* CoAu2Mo2Te5 (space group P21/m): r²SCAN+rVV10 max. atomic moment 1.64 μB, μ_0M_s 0.00 T, abs(P(EF)) 0.00 %, energy advantage of parallel spin alignment over the best alternative arrangement -7 meV per magnetic atom
* Fe2GeO5 (space group Pmc21): HSE net magnetization 0.0 Bohr magnetons per atom
* BaZn3O4 (space group P21): r²SCAN volume 14 Å³ per atom
* AlCa2O6V (space group I41/a): HSE calculated direct gap Eg^dir 3.58 eV
* In2Ti5W3 (space group P4/mmm): r²SCAN E_form -0.1 eV per atom
* Gd3InO6 (space group R-3): HSE calculated direct gap Eg^dir 5.20 eV, calculated SOC-corrected band gap 4.96 eV
* Rh2SbTe6 (space group Pca21), non-spin-polarized: r²SCAN+rVV10 E_form -0.3 eV per atom
* BeH2 (beryllium hydride) (space group Pnma): HSE calculated band gap Eg 7.2 eV
* NNbZn (space group Cm): r²SCAN density ρ 7.78 g cm⁻³, E_hull (compound itself excluded from the hull) 61 meV/atom, cohesive energy per atom 5.06 eV per atom, D(EF) 0.12 per eV per atom
* gamma′-tetranickel nitride: r²SCAN E_form 0.1 eV per atom
* Cu2Eu3Se4 (space group Pnnm): r²SCAN calculated band gap Eg 0.1 eV
* Ag4CsKSeTe2 (space group C2/m), start: r²SCAN: G₀W₀@r²SCAN lowest direct QP gap from one-shot GW starting from r2SCAN 0.69 eV, energy difference between the lowest direct and fundamental quasiparticle gaps (G₀W₀, r²SCAN starting point) 0.00 eV
* AuSbSr (space group I41md): r²SCAN+rVV10 modulus of rigidity (G) 25 GPa, Young's modulus 65 GPa
* cubic perovskite BaCrO3, double counting: following, bands: r2scan, kelvin: 600: r²SCAN+DMFT at 600 K percentage of magnetic-ion-derived states at the poorer edge of the DMFT gap Eg, reported as 0 if Eg is zero or set by a wide band 0.00 %
* CsH4LiMg (space group R3m): r²SCAN density ρ 2.76 g cm⁻³, E_hull (compound itself excluded from the hull) 33 meV/atom, cohesive energy per atom 2.24 eV per atom
* Ca4Na2Ni3O12Sc (space group C2): r²SCAN density ρ 4.12 g cm⁻³